First-principles data

Compound, Symmetry, Case, Functional, Remark, Result
clean GaAs(110), -, "surface As atom (bonded to 3 Ga, and to Si of the adsorbate; 0.2 Å below the adsorbate-free surface's top heavy atom) beside the adsorbed product of the step SiMe3(NMe2) → SiMe3* + NMe2*, adsorbate coverage of 0.74 per nm²", HSE06 ΔSCF on r2SCAN+rVV10 geometries, "its lab check passed, but had no case like this; its calibration, in a metal, may not carry over; the product may have lower forms", "EB(As 3d5/2) (adsorbate-free surface E_vac = 0, calibrated to one experimental line) 45.95 eV"
hexagonal lanthanum oxide, P-3m1, "manganese-on-lanthanum substitution (Mn(La)), total spin moment of 2 μB in the +2 charge state and 3 μB in the +1 charge state", DD-r2SCAN, "one charge is never the lowest (negative U); from an extrapolated curve; such barriers missed their lab check, and real ones can be far lower", "classical e⁻ capture barrier (CCD curve crossing, q_initial = +2) 1.24 eV"
isolated system of one neutral aluminum atom and one neutral germanium atom, -, "lowest-lying state found, measured from the free-atom dissociation limit", scalar-relativistic MP2, not checked against measurements, pair interaction energy at an interatomic distance of 0.5 Å 828.8 eV; pair interaction energy at an interatomic distance of 0.6 Å 485.6 eV; pair interaction energy at an interatomic distance of 0.7 Å 281.3 eV; pair interaction energy at an interatomic distance of 0.8 Å 165.7 eV; pair interaction energy at an interatomic distance of 0.9 Å 101.9 eV; pair interaction energy at an interatomic distance of 1 Å 65.53 eV
gaseous MoCl5 in the saturated vapor over solid Mo2Cl10, -, molecular solid crystallizing in Pnma with 4 formula units in the primitive cell, r2SCAN+rVV10//rev-vdW-DF2, the same calculation in rev-vdW-DF2 missed its lab check on differences between like compounds; melting and decomposition are ignored; the crystal's vibrations may need more k-points; the crystal's electronic state is unsure, vapor mole fraction yi at P_sat = 1 Torr 1
gaseous TaCl2Br, -, name: bromodichlorotantalum, ωB97M-V//ωB97X-D3(BJ), a ground state's spin is unsure, "ΔE_relax (cation, neutral geometry → cation geometry) -0.30 eV; anion energy change on optimisation from the neutral molecule's geometry -0.24 eV"
hydroxylated m-HfO2(-111) with terminal and bridging OH coverages of 2.3 and 2.3 nm⁻², -, "surface Hf atom (bonded to 6 O, and to N of the adsorbate; 1.8 Å below the adsorbate-free surface's top heavy atom; one of 2 alike) beside reacted Hf(NMe2)4 (split into C6H18HfN3 (on Hf and O) and C2H7N (with H from the slab, with no bond to the surface)), adsorbate coverage of 0.76 per nm²", PBEsol ΔSCF on r2SCAN+rVV10 geometries, "its lab check passed, but had no case like this; other products may be lower; less sure for a transition metal in a compound", ΔEB(Hf 4f7/2) relative to the substrate line -0.06 eV
SiMe3(OEt) adsorbed on amorphous SiO2 with 4.1 F per nm², -, "molecular adsorption, coverage 0.69 nm⁻²", r2SCAN+rVV10, "one small patch, and a learned potential made the glass; the surface is metastable, as it has a lower form", net Bader charge of the adsorbate 0.04 e; E_vac(after adsorption) − E_vac(before adsorption) -0.22 eV
clean (0001) surface of ruthenium, -, "reaction Ru(chd)(CO)3 → Ru(chd)(CO)2* + CO* (Ru(chd)(CO)3 = tricarbonyl(1,3-cyclohexadiene)ruthenium) at a full inhibitor layer of butanal (bound by butanal → C4H7O* + ½ H2; 3.8 per nm²), cell footprint 1.57 nm², gas pressure set to 10 Pa", transition-state theory on optB88-vdW//r2SCAN+rVV10, "not checked against measurements; a product has no bond to the surface, and might desorb; an unconfirmed saddle; with estimated vibrations", "log10 of the net rate per site in s⁻¹ at 150 °C, for this reaction in the absence of competing ones -8.6; log10 of the net rate per site in s⁻¹ at 250 °C, for this reaction in the absence of competing ones -7.8; log10 of the net rate per site in s⁻¹ at 350 °C, for this reaction in the absence of competing ones -8.4"
the aqueous cleavage of the In-P bond of In(OH)2(H2O)-PH2 (a cluster model of InP) by water, -, "3 further explicit waters, in pure water, hydrolysis", DLPNO-CCSD(T)/CBS//B3LYP-D4 plus ωB97M-V/SMD solvation, "this method missed its lab check; no saddle was found, so a constrained structure stands in for it; includes the metal's uptake of water; the metal may hold too few waters", ΔG‡(TS2) with respect to the separated reactants for In–P bond scission at 25 °C 99.9 kJ mol⁻¹
surface-hydroxylated α-Al2O3(0001) with bridge-bonded OH at an areal density of 15.3 nm⁻², -, "band of the umbrella of CH3 bonded to Si (3 modes per cell) at the reacting site after the step O-H* + SiMe3Cl → O-SiMe3* + HCl, slab model with a cell area of 1.4 nm²", rev-vdW-DF2, such values missed their lab check in r2SCAN+rVV10; the product may have lower forms, intensity-weighted ⟨ν̃_harm⟩ 1217 cm^-1
bcc tantalum, -, -, RPBE + Boltzmann transport, the mean free path is too short for Boltzmann transport to be reliable, resistivity due to electron-phonon scattering at 295 K 14.0 uOhm cm; resistivity due to electron-phonon scattering at 373 K 17.8 uOhm cm; resistivity due to electron-phonon scattering at 673 K 32.5 uOhm cm
isolated system of one neutral rubidium atom and one neutral iodine atom, -, "lowest state found, impact parameter b = 0, vs. Ecm", scalar-relativistic ωB97M-V, not checked against measurements, distance of closest approach at 1 eV 2.265 Å; distance of closest approach at 3 eV 2.159 Å; distance of closest approach at 10 eV 1.929 Å; distance of closest approach at 30 eV 1.616 Å; distance of closest approach at 100 eV 1.261 Å; distance of closest approach at 300 eV 0.960 Å